DFT results

We ran MACE-MPA-0+D3(BJ) (machine-learned potential) on the neutral Hf self-interstitial in ordered Zr<sub>1.5</sub>Hf<sub>1.5</sub>N<sub>4</sub> [Imm2, No. 44] (28-atom supercell, referenced to the pure elements) and found that its energy of formation is -0.95 eV.
We ran PBEsol on a rock-salt indium nitride(001) slab (thickness t = 14.1 Å) (remark: doubtful: it includes the strain energy of another functional's geometry) and found that its surface formation energy is 0.96 J m⁻².
When a 2D slab of Bi1 S4 Sc3 Se2 is calculated with revTPSS (remark: doubtful), the E<sub>vac</sub> − E<sub>CBM</sub> is 4.97 eV.
When O incorporated on the S sublattice in tetrapalladium sulfide (Pd<sub>4</sub>S) [P-42<sub>1</sub>c, No. 114] (1/8 substitution) is calculated with r2SCAN, the unit-cell edge length a is 5.116 Å, the unit cell dimension c is 5.643 Å, the mean distance between the dopant and its 8 nearest neighbours is 2.404 Å and the ΔV<sub>atom</sub>/V<sub>atom</sub> is -0.843 %.
We ran r2SCAN on ordered Hf<sub>0.75</sub>Ti<sub>1.25</sub>N [Amm2, No. 38] and found that its electronic density of states near the Fermi level (within about 0.4 eV) is 0.437 states/eV per atom.
We ran PBEsol on a Cd2 Hg1 Se1 Te2(11-20) slab [P3m1, No. 156] (thickness t = 4.5 Å) and found that its E<sub>vac</sub> − E<sub>CBM</sub> is 3.65 eV.
When an Al4 Ni3(001) slab [C2/m, No. 12] (thickness t = 9.0 Å) is calculated with vdW-DF2, the vacuum work function is 4.27 eV.
When purple plague (AuAl<sub>2</sub>) is calculated with r2SCAN (remark: doubtful), the electronic density of states near the Fermi level (within about 0.4 eV) is 0.323 states/eV per atom.
When Ag incorporated on the Mg sublattice in B4 Hf1 Mg1 [Pmmm, No. 47] (1/4 substitution) is calculated with PBEsol, the ΔE<sub>sub</sub> is 2.16 eV.
When YCd4SbS4 [P4/mmm] is calculated with PBEsol, the electronic density of states near the Fermi level (within about 0.4 eV) is 0.204 states/eV per atom.
We ran PBE+D3(BJ) on Zn incorporated on the Ga sublattice (site 1 of 4) in ordered GaSe<sub>0.75</sub>S<sub>0.25</sub> [P3m1, No. 156] (1/16 substitution) (remark: doubtful: the moment doesn't fit the electron count, so bands are partly filled on this k-mesh) and found that its calculated largest energy gap near the Fermi level is 0.525 eV and its calculated HOMO-LUMO gap is 0.000 eV.
When HfTaS2Te2 [P2/m] is calculated with PBE+D3(BJ), the mean interlayer distance is 6.391 Å.